DFT (r2SCAN) predicts that Ni12Sc2As7 (No. 174) has a mean Bader charge (Sc) of 1.60 e, a mean Bader charge (Ni) of 0.05 e and a mean Bader charge (As) of -0.54 e.

DFT (r2SCAN) gives Al2InLa5 (No. 140) a mean Bader charge (La) of 0.98 e, a mean Bader charge (In) of -1.91 e and a mean Bader charge (Al) of -1.49 e.